Formula & System & Method & Remark & Molar activation entropy from infinitely separated reactants along the singlet reaction path at 1 bar and 298 K [J/(mol K)] & ΔZPE‡ (singlet, relative to separated reactants) [kJ/mol] \\
\hline
gas-phase protolytic ligand exchange between Ti(CH$_3$)Cl$_3$ and (CH$_3$)$_3$CNH$_2$ forming Ti((CH$_3$)$_3$CNH)Cl$_3$ and CH$_4$ & - & ωB97X-D3(BJ) & - & -185.3 & -4.0 \\
gas-phase protolysis Pt(CH3)2(cod) + CH3SH → Pt(CH3S)(CH3)(cod) + CH4 & cod: 1,5-cyclooctadiene & ωB97X-D3(BJ) & - & -176.3 & -0.9 \\
gas-phase ligand-exchange reaction SiH$_2$Br$_2$ + BH$_3$ → SiH$_3$Br + BH$_2$Br & - & ωB97X-D3(BJ) & - & -150.0 & 14.2 \\
gas-phase protolysis of the iridium amidinate Ir(Me-amd)(CO)$_2$ by HCOOH to give Ir(HCOO)(CO)$_2$ + HMe-amd & HMe-amd: N,N'-dimethylacetamidine, Me-amd: N,N'-dimethylacetamidinate & ωB97X-D3(BJ) & - & -197.3 & 3.0 \\
the gas-phase protolysis In(CH3)2(OH) + H2O → In(CH3)(OH)2 + CH4 & - & ωB97X-D3(BJ) & - & -149.2 & -2.6 \\
the gas-phase oxidative addition Rh(C2H4)2(acac) + N2H4 → Rh(C2H4)2(acac)(NH2)2 & acac: acetylacetonate & ωB97X-D3(BJ) & spin-contaminated & -164.5 & -4.7 \\
the gas-phase insertion Ti(CH3)Cl3 + SiF2 → Ti(SiF2CH3)Cl3 & - & ωB97X-D3(BJ) & - & -146.2 & 1.5 \\
the gas-phase ligand exchange Rh(CH2CHCH2)3 + GeH4 → RhH(CH2CHCH2)2 + GeH3CH2CHCH2 & - & ωB97X-D3(BJ) & - & -151.8 & 8.0 \\